DFT results

With r²SCAN+rVV10, we obtain for the (010) monoclinic Ru2Ag3LiO6 surface (C2/m, monoclinic) (4.4 Å film) an electron affinity of 5.6 eV.
Calculations on tetragonal Pd4TiZrHf2Ge8 (I4mm, tetragonal) with GGA-PBEsol yield a density of states within about 0.4 eV of the Fermi level of 0.537 states/eV per atom, a shear modulus (Hill average) of 69.52 GPa, a Young's modulus (Hill average) of 177.8 GPa, a highest zone-centre vibration of the computed cell of 244.3 cm⁻¹, an energy of mixing from HfTiPd2Ge4 and HfZrPd2Ge4 in the P4mm structure of 5.687 meV/atom and a Poisson's ratio (Hill average) of 0.279.
Calculations on a neutral Ir-on-Pt antisite (site 2 of 3) in IrPt3Ge4 (Pm) (32-atom cell) with HSE yield a density of states within about 0.4 eV of the Fermi level of 0.206 states/eV per atom.
With r²SCAN, we obtain for the (100) tetragonal SnIn2ZnSb4 surface (I-42m, tetragonal) (9.6 Å film) a mean distance to the nearest neighbour of 2.760 Å, a distance between the film's outermost nuclei of 9.852 Å and a shortest distance between two atoms of 2.712 Å.
Calculations on a V_Bi (q = 0) center (6-fold site) in monoclinic Bi4Sc2Ba3 (C2/m, monoclinic) (27-atom cell) with HSE yield a calculated widest gap near the Fermi level of 0.512 eV, a calculated gap between filled and empty levels of 0.512 eV, a net spin moment of the cell of 3 μB and a largest spin moment on one atom of 0.761 μB.
Calculations on a V_Ca (q = 0) center in monoclinic SnCaAs2O8 (C2/m, monoclinic) (48-atom cell) with r²SCAN yield a net spin moment of the cell of 2 μB and a largest spin moment on one atom of 0.513 μB.
With r²SCAN+D3(BJ), we obtain for a nanosheet of monoclinic Sn2Ti2NbS10 (C2/m, monoclinic) (2 layers) (remark: doubtful: the cells may differ in a second way, such as a distortion that only some of them made, so their differences needn't come from the stated change) a density of states within about 0.2 eV of the Fermi level of 0.158 states/eV per atom.
With GGA-PBEsol, we obtain for monoclinic CuNiRu2 (P2/m, monoclinic) a lattice constant a of 4.466 Å, a lattice constant b of 2.595 Å and a lattice constant c of 4.509 Å.
With r²SCAN, we obtain for the (110) orthorhombic Cu5Ag surface (Amm2, orthorhombic) (4.4 Å film) a density of states within about 0.2 eV of the Fermi level of 0.283 states/eV per atom.
Calculations on rhombohedral Sn3CuAu3 (R-3, rhombohedral) with r²SCAN yield a volume of 22 Å³ per atom.
With HSE, we obtain for the (100) orthorhombic HgMgTe2 surface (Pmn21, orthorhombic) (6.9 Å film) a calculated smallest direct gap of 2.222 eV.
With OFR2, we obtain for orthorhombic Zn2Au3Pd3Ca8 (Fmm2, orthorhombic) (remark: doubtful: it includes the strain energy of another functional's geometry) an energy of mixing from Ca4Au3Zn and Ca4Pd3Zn in the Pmm2 structure of -10.32 meV/atom.
With HSE, we obtain for a Sb_Se center (site 2 of 3) in monoclinic Ba6SSe5 (C2/m, monoclinic) (1 in 20) a substitution energy of 3.4 eV.
Calculations on a Ge_Si center in cubic RhRuMgSi (F-43m, cubic) (1 in 8) with rev-vdW-DF2 yield a density of states within about 0.4 eV of the Fermi level of 0.379 states/eV per atom.
With HSE06@PBE, we obtain for hexagonal Li2S (P63/mmc, hexagonal) a calculated smallest direct gap of 4.642 eV.
With r²SCAN, we obtain for the (100) tetragonal ZnTl2SiTe4 surface (I-42m, tetragonal) (16.7 Å film) an ionization potential of 5.6 eV.